Calculated properties

Formula; Symmetry; System; Theory; Result
zinc silicon nitride; I-42d, no. 122; at 2.5 GPa; GW (G0W0@r2SCAN); theoretical energy gap 4.83 eV
iron diarsenide; Pnnm, no. 58; at 2 GPa; PET-OMAD-S (machine-learned potential); incompressibility 151 GPa
α-oxygen; C2/m, no. 12; at 3 GPa; HSE06+D3; lowest zone-center optical phonon frequency (negative if imaginary) 43.16 1/cm
cubic gallium(III) arsenide; -; +3% [001] uniaxial strain; BLYP; "strain-induced change in total energy 4.665 meV atom⁻¹; longitudinal stress in uniaxial tension (+) or compression (−) 2.078 GPa"
NiAs-type AlP; P63/mmc; at 8 GPa; DFT-r2SCAN; relative volume variation -6.002 %
Mg3RbCsSiAs4; P2, no. 3; shear strain of +3% between the [010] and [100] directions; DD-RSH-CAM; theoretical direct band gap 2.159 eV
skutterudite iridium triantimonide; -; (111) in-plane biaxial strain of -2.4%; SOGGA; theoretical energy gap 0.28 eV
BiPtTe; Pmn2_1, no. 31; -; DFT-HSE06; heat of formation -0.43 eV atom⁻¹
Mg4SrO5; C2/m, no. 12; -; DFT-PBEsol; V/N 11.1 Å^3/atom
BiLi2NaCl6; R3, no. 146; -; DD-RSH-CAM; theoretical direct band gap 6.399 eV
Ga2Pt2YSr; P-3m1, no. 164; -; DFT-PBEsol; "in-plane ρλ product 10.09 10⁻¹⁶ Ω m²; ρ × λ parallel to the c axis 25.62 10⁻¹⁶ Ω m²; Poisson's ratio from the Hill-averaged bulk and shear moduli 0.345; longitudinal wave speed c_L in a polycrystal 3.623 km s⁻¹; shear sound speed (polycrystalline) 1.762 km s⁻¹; θ_D^el 212.3 K"
VZn2AcN4; I-42m, no. 121; -1% [001] uniaxial strain; DFT-r2SCAN; "a-axis length 5.386 Å; c 7.275 Å; ρ 7.314 g/cm3; avg. NN distance r_NN 1.981 Å; minimum distance from Zn to its nearest neighbors 2.090 Å; maximum distance from Zn to its first-shell neighbors 2.090 Å"